According to DFT-PBEsol, the point defect Nb_{Zr} in ZrCuSiAs in P4/nmm, #129 (on 1 of 8 sublattice sites) has a DOS within ~0.4 eV of E_F of 0.242 states/eV per atom.

At the WC level, PdCuSn2 in R3, #146 shows a DOS within ~0.4 eV of E_F of 0.394 states/eV per atom.

According to optB88-vdW, MnP-type palladium monogermanide in Pnma, #62 has a DOS within ~0.4 eV of E_F of 0.294 states/eV per atom.

According to DFT-PBE, ReO3 (rhenium(VI) oxide) in R-3m, #166 has a DOS within ~0.4 eV of E_F of 0.217 states/eV per atom.

At the DFT-PBE level, zirconium sulfocarbide MAX phase in P6_3/mmc, #194 shows a DOS within ~0.4 eV of E_F of 0.230 states/eV per atom.

At the GFN1-xTB (tight binding) level, the neutral point defect Ge_{C} in Si2CGe in Pmn2_1, #31 (32-site supercell) shows a DOS within ~0.4 eV of E_F of 0.158 states/eV per atom.

At the DFT-PBE level, HfTiCO in R3m shows a DOS within ~0.4 eV of E_F of 0.358 states/eV per atom.

At the DFT-PBE level, the neutral point defect V_{Ba} in BaSrZrNbO6 in F-43m, #216 (40-site supercell) (remark: doubtful) shows a DOS within ~0.4 eV of E_F of 0.155 states/eV per atom.